Computed values

crystal & space group & method & remark & result \\
\hline
cubic LiMgPdP & #216 & r2SCAN & - & calculated band gap 0.00 eV \\
hollandite-type MnO$_2$ & - & a study of an altermagnet's splitting in HSE06 (with r²SCAN+U's k-mesh correction) & from a coarse k-mesh & mean altermagnetic spin-splitting energy calculated with the HSE06 hybrid functional 0.077 eV \\